[GGA-PBEsol] ordered Sr0.25Ca0.75O [C2/m]: formation energy from the elements = -2.98 eV/atom
[PBE+D3(BJ)] cadmium(II) chloride [R-3m]: formation energy from the elements = -1.21 eV/atom [experiment: formation enthalpy -391.5 kJ/mol (298 K)]
[LDA] I-copper tungsten sulfide, free-standing 2D crystal, 1L: formation energy from the elements = -0.43 eV/atom
[SevenNet-l3i5 (machine-learned potential)] ordered Si0.5Ge1.5N2O [P1]: formation energy from the elements = -0.83 eV/atom
[RPBE] ordered Hf0.5Zr0.5O2 [Pmmn] (remark: doubtful: it includes the strain energy of another functional's geometry): formation energy from the elements = -3.21 eV/atom
[MACE-MPA-0 (machine-learned potential)] MnRuP2 [Pmc21]: formation energy from the elements = -0.63 eV/atom
[GGA-PBE] Y3AlO6 [R3] (remark: doubtful: it includes the strain energy of another functional's geometry): formation energy from the elements = -3.32 eV/atom
[PET-OMat-S+D3(BJ) (machine-learned potential)] ordered InTe0.5Se0.5 [Cm]: formation energy from the elements = -0.38 eV/atom
[PET-OMat-S (machine-learned potential)] vanadium(IV) selenide [P-3m1], free-standing 2D crystal, 1L (remark: not the ground state; doubtful: it includes the strain energy of another functional's geometry): formation energy from the elements = -0.70 eV/atom
[PET-OMAD-S (machine-learned potential)] NbWSe4 [Cm] (remark: doubtful: it includes the strain energy of another functional's geometry): formation energy from the elements = -0.75 eV/atom
[r2SCAN+rVV10] CdI2-type hafnium(IV) selenide (remark: doubtful: it includes the strain energy of another functional's geometry): formation energy from the elements = -1.56 eV/atom
[PET-OMAD-S (machine-learned potential)] RuCuAl4 [P4/mmm]: formation energy from the elements = -0.21 eV/atom